First-principles data

sodium silver selenide (NaAgSe) (F-43m, #216) by r2SCAN => density ρ 5.07 g/cm^3, formation energy ΔEcp relative to the most competing phases 56 meV/atom, cohesive energy (E_coh) 2.85 eV per atom
CrMnFe4As2 (Amm2) by r2SCAN => density ρ 7.14 g/cm^3, cohesive energy (E_coh) 4.06 eV per atom, DOS at the Fermi level 0.447 per eV per atom
HgSe₆Br₂ (C2/m, #12) by HSE06 => calculated E_gap 1.76 eV
AgAsH₄S₄ (C2, #5) by r2SCAN => net magnetization 0.00 μB per atom
Be₃BC (R-3m, #166) by r2SCAN+rVV10 => net magnetization 0.00 μB per atom
titanium manganese palladium antimonide (TiMnPd₂Sb₂) (I-42d, #122) by PBE => formation energy from the elements -0.42 eV per atom
platinum ruthenium fluoride (PtRuF₆) (R-3, #148) by r2SCAN linear response => magnon band width W_mag (linear-response method) 136 meV, linear-response Curie–Weiss temperature ΘCW -227 K, spin-wave speed c from linear-response exchange parameters 37.8 km/s
changchengite (BiIrS) by r2SCAN+rVV10 => average volume per atom 19.5 Å³/atom
BiP6F3 (P-1) by r2SCAN+rVV10 => density ρ 4.30 g/cm^3, formation energy ΔEcp relative to the most competing phases 25 meV/atom, cohesive energy (E_coh) 3.69 eV per atom
magnesium zinc phosphide (Mg₂ZnP₂) (Cmc2₁, #36) by r2SCAN => net magnetization 0.00 μB per atom
PdGeF₈ (Imm2, #44) by PBE => average volume per atom 12.8 Å³/atom
barium yttrium chromium oxide (Ba₂YCrO₆) (Fm-3m, #225) by r2SCAN+U => formation energy from the elements -2.93 eV per atom